- calcium nickel palladium arsenide (Ca2Ni4PdAs3) (P-4m2, tetragonal): DFT (r2SCAN) mean Bader charge (Ca) 1.41 e, mean Bader charge (Ni) -0.10 e, mean Bader charge (Pd) -0.48 e, mean Bader charge (As) -0.64 e
- Y2CSe (R3m, rhombohedral): DFT (r2SCAN) mean Bader charge (Y) 1.84 e, mean Bader charge (C) -2.28 e, mean Bader charge (Se) -1.40 e